DFT results

| Formula | Space group | Case | Theory | Frequency below which heat is carried (50%) [cm-1] | Frequency below which heat is carried (90%) [cm-1] |
|---|---|---|---|---|---|
| BiGeTe3 | C2/m | at 300 K | r2SCAN+rVV10 | 35 | 108 |
| NiPdF6 | R-3 | at 600 K | r2SCAN+U | 71 | 155 |
| durangite (NaAl(AsO4)F) | - | at 600 K | r²SCAN | 81 | 410 |
| niobium dioxide | C2/m | at 300 K | r²SCAN | 69 | 215 |
| Na3Sr3GaP4 | P63mc | at 600 K | r2SCAN+rVV10 | 38 | 115 |
| VAs2O7 | P2_1 | at 300 K | r2SCAN+U | 56 | 233 |
| chalcopyrite MgSnP2 | - | at 600 K | r²SCAN | 45 | 107 |
| dicalcium plumbide | Pnma | at 300 K | r²SCAN | 28 | 99 |
| zircon-type holmium arsenate | - | at 300 K | r²SCAN | 65 | 159 |
| MnRhTeO6 | P-31c | at 600 K | r2SCAN+U | 77 | 188 |
| cotunnite-type strontium hydride | Pnma | at 300 K | r²SCAN | 81 | 134 |
| Rb2TiTeO6 | R3 | at 600 K | r²SCAN | 48 | 179 |
| FeScTeO6 | P4_2nm | at 600 K | r2SCAN+U | 85 | 200 |
| CoMn2S4 | C2/m | at 300 K | r²SCAN | 62 | 209 |
| lanthanum yttrium sulfide | Pnma | at 600 K | r2SCAN+rVV10 | 47 | 180 |
| half-Heusler YNiBi | - | at 300 K | r²SCAN | 67 | 97 |
| cubic iron germanide | - | at 600 K | r²SCAN | 70 | 148 |
| CsNdO2 | P6_3/mmc | at 600 K | r²SCAN | 67 | 152 |
| Na3BN2 | P2_1/c | at 300 K | r²SCAN | 66 | 191 |
| LaMnSbO6 | P312 | at 300 K | r2SCAN+U | 72 | 211 |
| Sr4As2Te | Fd-3m | at 300 K | r2SCAN+rVV10 | 30 | 88 |
| LaPtO3 | Pbcm | at 600 K | r²SCAN | 52 | 224 |
| Zn3Ga2Se6 | R3 | at 300 K | r²SCAN | 33 | 59 |
| GdCrTeO6 | P-31c | at 600 K | r2SCAN+U | 72 | 306 |